When a near-interface C dangling bond with three Si back-bonds at SiO2 on both polar faces of 4H-SiC, in model 4 (0.8 Å into the 4H-SiC from interface 2, the C face, (000-1), of 4H-SiC against SiO2, total charge 0, reaction: C• + H2 → C-H + H) is calculated with DFT (r2SCAN) (remark: one path at one site in one model; the same calculation in HSE06 missed its lab check), the E_TS relative to neutral DB + H2(g) is 0.99 eV and the energy of the separated products relative to the separated reactants is 0.33 eV.
When an N DB with two Si back bonds near the Si3N4/GaN interfaces on the polar faces (1.8 Å into the amorphous Si3N4 from interface 2, the N face, (000-1), of GaN against Si3N4, total charge 0, reaction: among the atoms of N• + H2, a step that breaks N-H and N-H and forms N-H) is calculated with hybrid DFT (HSE06) (remark: one path at one site in one model; a more direct path may be much lower; an end point may not be fully relaxed; more than one step, with one saddle converged; not checked against measurements), the E_TS relative to neutral DB + H2(g) is 0.09 eV.
When a Si dangling bond (backed by three Si, a centre of the Pb family) near the interface of SiO2 on Si0.75Ge0.25(110) strained to Si (0.9 Å into the Si0.75Ge0.25 from interface 1, total charge 0, reaction: Si• + H2 → Si-H + H) is calculated with hybrid DFT (HSE06) (remark: one path at one site in one model; the released atom ends up bonded, not free; this method missed its lab check), the E_TS relative to neutral DB + H2(g) is 1.19 eV and the energy of the separated products relative to the separated reactants is 1.10 eV.